First-principles data

Calculations on orthorhombic Ni3Co3MoTa (Amm2, #38) with r²SCAN yield a B0 of 267 GPa.
With GGA-PBEsol, we obtain for cubic PtCs2Br6 (Fm-3m, #225) (same cell size and shape as Cs2NpBr6) a B0 of 5 GPa.
Calculations on triclinic ScSeS (P-1, #2) with GGA-PBEsol yield a B0 of 57 GPa.
With rev-vdW-DF2, we obtain for trigonal P2Se3 (P-3m1, #164) (same cell size and shape as As2Se3) a B0 of 17 GPa.